Computed values

* Rh4CoAl5 (P4/mmm), (110) surface, 8.3 Å film: r2SCAN+rVV10 mean density of states in a window of roughly ±0.2 eV centred on EF 0.381 states/eV per atom, spin polarization P close to the Fermi level -21.45 %, maximum site-projected spin moment 1.142 Bohr magnetons
* TaO₂F (Imma, orthorhombic), neutral oxygen vacancy defect (site 1 of 2), 32-atom host supercell: DFT (PBEsol) (remark: doubtful: the cell isn't fully relaxed) net spin magnetisation per cell 0.974 Bohr magnetons, maximum site-projected spin moment 0.050 Bohr magnetons
* Ag₂ClI (I4̄2d, tetragonal): DFT (r2SCAN) volume per atom 30.8 Å³/atom
* fluorite-type PtSn₂, substitutional ruthenium on the tin site, 1/16 substitution: PET-OMat-S (machine-learned potential) substitution energy E_sub 1.69 eV
* CoNi₂Zn (R3̄m, rhombohedral): DFT (r2SCAN) total magnetic moment per atom 0.74 μ_B/atom
* YAuSi(112̄0) surface (P6₃mc, hexagonal), slab thickness = 10.6 Å: DFT (PBEsol) mean density of states in a window of roughly ±0.2 eV centred on EF 0.377 states/eV per atom
* ZrTa₂Nb₃ (P4/mmm, tetragonal): PET-OMAD-S (machine-learned potential) C44 14.31 GPa, ν (Hill average) 0.438, longitudinal sound speed in the polycrystalline material 3.769 km/s, transverse sound velocity vt of the polycrystalline aggregate 1.255 km/s, θD from elastic constants 161.5 K
* MgBi₂ (C2/m, monoclinic): hybrid DFT (HSE06) (remark: doubtful: it includes the strain energy of another functional's geometry) E_form -0.06 eV/atom